Simulation summary

When Cs6CdC48 (space group P2/m) is calculated with PBEsol, the net magnetic moment μ is 0.00 μB/atom. When ScTiTaO6 (space group C2/m) is calculated with r2SCAN, the net magnetic moment μ is 0.00 μB/atom. When CaAg2SnPo4 (space group I-42m, #121) is calculated with r2SCAN+rVV10, the net magnetic moment μ is 0.00 μB/atom. We ran r2SCAN on LiMg2Pd5B2 (space group P4/mbm, #127) and found that its net magnetic moment μ is 0.00 μB/atom. When CaRhP (space group Pnma, #62) is calculated with PBE, the net magnetic moment μ is 0.00 μB/atom. We ran r2SCAN on LiNiIn2 (space group Fm-3m) and found that its net magnetic moment μ is 0.00 μB/atom. We ran r2SCAN on Ag2GeS3 (space group Cmc21, #36) and found that its net magnetic moment μ is 0.00 μB/atom. We ran r2SCAN+D4 on Hf(CN2)2 (space group C2/m, #12) and found that its net magnetic moment μ is 0.00 μB/atom.